Cu4Ti3O8 (11-20) surface [R-3m] by DFT (r2SCAN) (remark: may be polar) => surface energy 0.89 J/m²
LiB3N (110) surface [P21/c] by DFT (r2SCAN) (remark: perhaps lowered by a distortion) => surface energy 1.45 J/m²
ZrWC2 (10-14) surface [R-3m] by DFT (r2SCAN) => surface energy 1.45 J/m²
MgBeSe2 (210) surface [Pna21] by r²SCAN+rVV10 => surface energy 0.57 J/m²
ordered Hg0.25Cd0.75Te2 (21-31) surface [R-3] by r²SCAN+rVV10 (remark: perhaps lowered by a distortion) => surface energy 0.38 J/m²
layered perovskite Sr2RuO4 [I4/mmm], (001) surface by DFT (r2SCAN) => surface energy 0.78 J/m²
Np4Zr5C5N4 (110) surface [I4/mmm] by DFT (r2SCAN) => surface energy 1.13 J/m²
LaScGe (112) surface [Pnma] by DFT (r2SCAN) => surface energy 1.05 J/m²
NiZnAs (001) surface [P4/nmm], spin polarization neglected by DFT (r2SCAN) => surface energy 1.00 J/m²
Ni3Ga2GeSi3 [Cmce], (510) surface, no spin by DFT (r2SCAN) (remark: perhaps lowered by a distortion) => surface energy 1.20 J/m²
Co9Ge2Si (123) surface [Immm] by DFT (r2SCAN) => surface energy 1.79 J/m²
NaSr23MnW7N32 (110) surface [Cm], spin polarization neglected by DFT (r2SCAN) (remark: perhaps lowered by a distortion) => surface energy 0.94 J/m²
SrBeGeO4 (111) surface [Cc] by DFT (r2SCAN) => surface energy 1.29 J/m²
Ra2PdHO2 (001) surface [Immm] by r²SCAN+rVV10 => surface energy 0.66 J/m²
Sr7Nb2O12 (100) surface [P2/c] by DFT (r2SCAN) (remark: may be polar) => surface energy 1.49 J/m²
YbSc4O6 (130) surface [Cmcm] by DFT-PBEsol => surface energy 1.11 J/m²